Calculated properties

4H-SiC, pair made of a C vacancy and Ga substituting for Si, global-minimum configuration found for each charge state by DD-r2SCAN (remark: not checked against measurements) -> lowest principal value of the elastic dipole (positive if it expands the crystal) (charge +1, Fermi level at the valence band top) 0.7 eV, middle principal value of the elastic dipole (positive if it expands the crystal) (charge +1, Fermi level at the valence band top) 3.5 eV, highest principal value of the elastic dipole (positive if it expands the crystal) (charge +1, Fermi level at the valence band top) 4.7 eV